hexagonal Ga2Sc in P6/mmm was studied in HSE06, where its wavenumber of the lowest-lying optical phonon at the Brillouin zone centre (negative if imaginary) equals 47.32 cm-1.
monoclinic H4K4SSe2Te in Cm was studied in PET-OMat-S+D3(BJ) (machine-learned potential), where its K0 equals 14 GPa.
monoclinic Ag3Hg2 in C2/m was studied in LDA, where its volume per atom equals 17.8 Å³ per atom.
Within MACE-MPA-0 (machine-learned potential), cubic Cr3NPt in Pm-3m (remark: not the ground state) is found to have a wavenumber of the lowest-lying optical phonon at the Brillouin zone centre (negative if imaginary) of 84.03 cm-1.
Within PET-OMat-S (machine-learned potential), SnPb4S2Se3 in Imm2 is found to have a volume per atom of 28.4 Å³ per atom.
Zr4IrCu in Cmmm was studied in PBEsol, where its wavenumber of the lowest-lying optical phonon at the Brillouin zone centre (negative if imaginary) equals 61.14 cm-1.
triclinic HgSc2SeTe3 in P1 was studied in PET-OMat-S (machine-learned potential), where its volume per atom equals 36.2 Å³ per atom.
Within optB88-vdW, tetragonal Ti4W in I4/m is found to have a volume per atom of 16.8 Å³ per atom.